First-principles data

compound & case & functional & remark & gas permeation barrier, taken as the maximum insertion energy along the easiest path through the glass with respect to the free gas [eV] & diffusion activation energy ED (maximum along the most favourable pathway through the glass, measured from the most stable site) [eV] & zero-point energy (ZPE) correction to the energy barrier for permeation [eV] \\
\hline
amorphous phase of SiO2 & one CH4 molecule, single-cell bottleneck in a ring containing 8 silicon and 8 oxygen atoms, center-to-nearest-atom distance 2.02 Å in the pristine glass, closest approach 2.14 Å between H and O & r²SCAN+rVV10 & not checked against measurements; a learned potential made the glass & 1.44 & 1.78 & 0.13 \\